Within LDA, rock-salt SrSe in Fm-3m is found to have a hole conductivity effective mass (directional harmonic mean) of 0.377 m0.
A 2D form of MoSTe (bilayer, 0° twist, S atop Te) was studied in PBEsol (remark: doubtful: the gap is so narrow that the bands may be crossed or inverted), where its calculated energy gap equals 0.03 eV.